First-principles data

Cu at the Σ9 (114)[1-10] symmetric tilt grain boundary in bcc Mo, one solute atom per 0.84 nm² by PBEsol (remark: the same calculation in r2SCAN missed its lab check) → E_seg at the most favorable segregation site, relative to a substitutional site in bulk Mo (negative if bound) -1.01 eV